Calculated properties

* MgNi2H3(110) (space group Cmce), 9.9 Å thick: EV93 density of states within about 0.2 eV of the Fermi energy 0.270 states/eV per atom
* CePtBi (space group F-43m), (110) surface, 9.6 Å film: MS1 calculated band gap 0.0 eV
* MnAl2Ge(001) (space group Cmcm), 3.9 Å thick: HSE12 net magnetic moment μ 0.8 μ_B/atom
* LaRu2P2(101) (space group I4/mmm), 7.5 Å thick: DFT (PBEsol) work function Φ 4.7 eV
* C54 titanium disilicide, substitutional Ag on the Ti site (Ag_Ti), substitution level 1/12: r2SCAN-L (remark: doubtful: it includes the strain energy of another functional's geometry) substitution energy E_sub 3.6 eV
* ilmenite-type zinc metatitanate (space group R-3), substitutional Re on the Ti site (Re_Ti), substitution level 1/8: hybrid DFT (HSE06) a 5.083 Å, length of lattice vector c 13.96 Å, average of the 6 shortest interatomic distances from the doping site 2.020 Å, per-atom volume change ΔV/V0 0.950 %
* Ba2CuGe2O7 (space group P-42_1m), substitutional P on the O site (P_O) (next to 2 Ge), substitution level 1/28: DFT (r2SCAN) average of the 2 shortest interatomic distances from the doping site 2.276 Å, per-atom volume change ΔV/V0 1.657 %
* SrIrNiZn (space group R3m), neutral Sr vacancy (V_Sr), relative to the pure elements, supercell of 32 atoms: r2SCAN+rVV10 defect formation energy 3.1 eV
* Mn6BGe2 (space group P31m), neutral Mn-on-Ge antisite, 27-atom cell: AM05 density of states within about 0.4 eV of the Fermi energy 1.062 states/eV per atom, spin polarization near EF 4.63 %, M_tot per cell 49.62 Bohr magnetons, maximum site-projected spin moment 2.948 Bohr magnetons
* HfZn8 (space group I4/mmm), neutral C interstitial, 27-atom cell: SOGGA density of states within about 0.4 eV of the Fermi energy 0.322 states/eV per atom
* Sc3C2 (space group R-3c), substitutional Hf on the Sc site (Hf_Sc), substitution level 1/18: vdW-DF3-opt2 (remark: doubtful: it includes the strain energy of another functional's geometry) substitution energy E_sub -0.2 eV
* MgZn5O6 (space group P2), neutral Zn vacancy (site 3 of 3), 24-atom cell: DFT (PBEsol) (remark: doubtful: it relaxed to a cell whose proportions differ from the given one's by over 8%) M_tot per cell 1.812 Bohr magnetons, maximum site-projected spin moment 0.286 Bohr magnetons